Ba5Sb2O2 (C2/m) | DFT (PBEsol) | E<sub>form</sub>: -1.74 eV/atom
La<sub>3</sub>NZn (R-3c), O<sub>N</sub>, 1 out of 6 | DFT (r2SCAN) | substitution energy E<sub>sub</sub>: -2.89 eV
BiMnSe<sub>3</sub>(100) slab (P2<sub>1</sub>/m), slab thickness = 12.0 Å | DFT-LDA | calculated E<sub>g</sub>: 0.00 eV
orthorhombic Cu2GeSe3 (Imm2), (010) surface, 17.5 Å film | DFT (PBEsol) | workfunction: 4.79 eV
AlAs<sub>3</sub>GaIn (C2), neutral In<sub>Ga</sub> (site 1 of 2), 36-atom supercell | DFT (r2SCAN) | average outward movement of the atoms coordinating the defect site: 0.133 Å | greatest distance moved by any host atom: 0.140 Å
MoSTe (Pmmn) | DFT-LDA | calculated minimum vertical band gap: 0.978 eV
CuRh<sub>3</sub>Y<sub>2</sub> (R-3m), neutral V<sub>Cu</sub>, 24-atom supercell | hybrid DFT (HSE06) | DOS near E<sub>F</sub> (about ±0.4 eV): 0.586 states/eV per atom
Sc<sub>6</sub>Se<sub>5</sub>Si, (010) surface slab, around 12 Å thick, {110} surface in the parent cubic setting | MS-PBEl | DOS near E<sub>F</sub> (about ±0.2 eV): 0.558 states/eV per atom
Cd3HgSe4 (Pmn21) | DD-r2SCANH+SOC | calculated maximum bandgap in the neighbourhood of the Fermi energy: 1.223 eV | calculated HOMO-LUMO gap: 1.223 eV
La2Rh2Pd (P4/mbm), (101) surface, 12.0 Å film | HISS | workfunction: 2.66 eV
Mg2SeTe (R-3m), (11-20) surface, 8.0 Å film | DFT (r2SCAN) | ionization energy: 5.21 eV
Mo<sub>2</sub>Nb<sub>2</sub>S<sub>10</sub>W, freestanding sheet | hybrid DFT (HSE06) | workfunction: 6.10 eV
NbMnAs (P-62m), neutral Mn vacancy, 27-atom cell | DFT (r2SCAN) (remark: not the ground state) | DOS near E<sub>F</sub> (about ±0.4 eV): 0.629 states/eV per atom | spin polarisation of the electronic states near the Fermi level: 4.88 % | net spin magnetization integrated over the cell: 27.6 Bohr magnetons | maximum local spin moment: 3.540 Bohr magnetons
Br<sub>2</sub>CaHg(11-20) slab (R-3m), slab thickness = 14.5 Å | DFT (r2SCAN) | electron affinity χ: 2.25 eV
BaGe<sub>3</sub>Ir (I4mm) | r2SCAN+SOC | DOS near E<sub>F</sub> (about ±0.4 eV): 0.385 states/eV per atom
ordered Hg0.5Zn0.5Se (P-4m2), B on the Zn site, sublattice concentration 1/8 | hybrid DFT (HSE06) | calculated maximum bandgap in the neighbourhood of the Fermi energy: 0.719 eV | calculated HOMO-LUMO gap: 0.000 eV
BiCuSe<sub>3</sub>Sr(010) slab (P2<sub>1</sub>/m), slab thickness = 6.1 Å | DFT (r2SCAN) | ionization energy: 4.52 eV
CsFH (C2/m), neutral V<sub>H</sub>, 24-atom host supercell, chemical potentials taken from the elemental phases | DFT (r2SCAN) | defect formation energy: 2.29 eV
La2PdAl6 (P-3m1) | HISS | calculated E<sub>g</sub>: 0.00 eV
ordered Cd<sub>0.75</sub>Hg<sub>0.25</sub>S (Pm-3m) | mTASK (remark: doubtful) | extinction coefficient k at 589 nm: 0.105
CaGe<sub>2</sub>MnO<sub>7</sub> (C2), Pb<sub>Ge</sub>, 1 out of 6 | DFT (r2SCAN) | net spin magnetization integrated over the cell: 9 Bohr magnetons | maximum local spin moment: 2.599 Bohr magnetons
Mo3GaB3 (Imm2) | HSE12s | calculated E<sub>g</sub>: 0.00 eV
Ir<sub>3</sub>Ni(11-20) slab (P-6m2), slab thickness = 6.7 Å | DFT (r2SCAN) | DOS near E<sub>F</sub> (about ±0.2 eV): 1.491 states/eV per atom
Ta2Mo2S3Se5 (P3m1), neutral Se vacancy (site 1 of 5), 48-atom cell, from the pure elements | hybrid DFT (HSE06) (remark: doubtful: it includes the strain energy of another functional's geometry) | defect formation energy: 3.27 eV
ordered Ga<sub>0.5</sub>Al<sub>0.5</sub>Sb (I-42d) | r2SCAN+D4 | m<sub>e</sub>*: 0.16 m_e
Au<sub>2</sub>CoIn<sub>2</sub> (P3m1) | hybrid DFT (HSE06) (remark: doubtful) | net spin magnetization integrated over the cell: 12.21 Bohr magnetons
Mn2CoAl (F-43m), Hg substituting for Al, 1 in 8 | r2SCAN+rVV10 (remark: doubtful: the run may have ended in a false, metastable or unconverged electronic or spin state) | substitution energy E<sub>sub</sub>: 1.86 eV
FeH<sub>6</sub>Th (R-3m), U<sub>Th</sub>, 1 out of 4 | DFT (PBEsol) | net spin magnetization integrated over the cell: 1.999 Bohr magnetons | maximum local spin moment: 1.948 Bohr magnetons
CaNRhSi (P4/nmm), neutral N<sub>Si</sub>, 32-atom supercell | LAK | DOS near E<sub>F</sub> (about ±0.4 eV): 0.155 states/eV per atom
ZrIn2Al (I4/mmm), (100) surface, 4.1 Å film | DFT (r2SCAN) | surface energy σ: 1.34 J/m^2
BiLuO<sub>4</sub>(010) slab (P2/c), slab thickness = 10.8 Å | rev-vdW-DF2 (remark: doubtful: it includes the strain energy of another functional's geometry) | surface energy σ: 1.36 J/m^2
Au<sub>2</sub>Pd<sub>2</sub>Ti<sub>3</sub>Zr<sub>5</sub> (Imm2) | DFT (r2SCAN) | bulk modulus: 132 GPa